First-principles data

* CrF2 (P21/c): DFT (r2SCAN) theoretical band gap E_g 1.44 eV